Computed values

nickel monoaluminide (NiAl) (space group Pm-3m), under a constant hydrostatic pressure of 4 GPa, in shear on (110) along [001], other stresses relaxed, stress and strain counted from the hydrostatic state / r2SCAN / effective elastic constant of the slowest sound wave at shear strain γ = 14% 18.6 GPa / effective elastic constant of the slowest sound wave at shear strain γ = 17.5% 5.1 GPa
tantalum nitride (TaN) (space group P-6m2), WC-type structure, in shear on (11-20) along [0001], other stresses relaxed / r2SCAN / effective elastic constant of the slowest sound wave at shear strain γ = 14% 102.6 GPa
vanadium trialuminide (VAl3) (space group I4/mmm), D022 structure, in shear on (001) along [010], other stresses relaxed / r2SCAN / effective elastic constant of the slowest sound wave at shear strain γ = 14% 44.1 GPa / effective elastic constant of the slowest sound wave at shear strain γ = 21% 11.3 GPa
aluminum arsenide (AlAs) (space group F-43m), in shear on (111) along [-1-12], other stresses relaxed / r2SCAN (remark: past the first instability in r2SCAN) / effective elastic constant of the slowest sound wave at shear strain γ = 31.5% -3.8 GPa